Computed values

compound; symmetry; theory; mean Bader charge (Pa) [e]; mean Bader charge (Cr) [e]; mean Bader charge (Al) [e]
monoclinic PaCrAl; C2/m; DFT-r2SCAN; 0.75; -0.82; 0.08